DFT results

## V5Se2S2 (C2/m)
RPA@r2SCAN results
alloy formation enthalpy from the I4/m parent compounds V5Se4 and V5S4: -1.316 meV per atom